Computed values

Crystal & Symmetry & Functional & Remark & Mixing energy relative to LiOH and LiSH in the Ama2 structure [meV/atom] \\
\hline
Li4S3OH4 & Pm & DFT-PBEsol & doubtful: the cell and its end members may not have kept one structure & 19.03 \\
H4 Li4 O3 S1 & Pm, No. 6 & PBEsol+D3(BJ) & doubtful: the cell and its end members may not have kept one structure & 30.23 \\